First-principles data

Within r2SCAN, the Mössbauer signal from 151Eu nuclei in Li$_{2}$Eu$_{5}$O$_{8}$ in C2/m, no. 12 is found to have a mean isomer shift against EuF3 of -1.1 mm/s.

Within HSE06, NiCr$_{2}$S$_{4}$ in C2/m, no. 12 is found to have a theoretical least direct gap of 1.64 eV.

Within r2SCAN, Ba$_{2}$Pd$_{5}$Ga$_{4}$ in Fmmm, no. 69 is found to have a colour CIELAB (L*) of 80, a colour CIELAB (a*) of -2, a colour CIELAB (b*) of 17 and a colour CIELAB (C*) of 17.

Within r2SCAN, WRhPt$_{6}$ in I4/mmm, no. 139 is found to have a states at the Fermi level of 1.10 per eV per atom.

Tl$_{2}$Cu$_{2}$Zr$_{3}$S$_{8}$ in C2/m, no. 12 was studied in HSE06, where its theoretical band gap equals 1.65 eV.

Within r2SCAN, Mg$_{2}$Zn$_{3}$Ga$_{2}$ in C2/m, no. 12 is found to have a shear modulus of 24.6 GPa, a Young's modulus of 65.5 GPa, a Poisson ratio of 0.33, a density of 5.22 g/cm³, a hydrostatic bulk modulus of 64.2 GPa and a universal anisotropy index of 2.0.

Gd(HF)(BF4)2F in P21/m was studied in r2SCAN, where its bulk modulus equals 49 GPa.

Within r2SCAN+rVV10, Cs$_{2}$PaI$_{2}$Br$_{4}$ in C2/m, no. 12 is found to have a theoretical band gap of 1.14 eV.

Ag$_{2}$PtO$_{4}$ in C2/m, no. 12 was studied in r2SCAN, where its states at the Fermi level per eV per atom of its element (Ag 4d) equals 0.16, its states at the Fermi level per eV per atom of its element (Pt 5d) equals 0.22 and its states at the Fermi level per eV per atom of its element (O 2p) equals 0.18.

Within r2SCAN, MgMn$_{2}$Pt$_{9}$ in P4/mmm, no. 123 is found to have a nearest neighbours (Mn–Pt) of 2.76 Å, a nearest neighbours (Pt–Pt) of 2.76 Å and a nearest neighbours (Mg–Pt) of 2.77 Å.

MgO2 in Pa-3 was studied in r2SCAN, where its bulk modulus equals 143 GPa.

Within HSE06, La$_{3}$IrO$_{7}$ in Cmcm, no. 63 is found to have a theoretical least direct gap of 1.38 eV.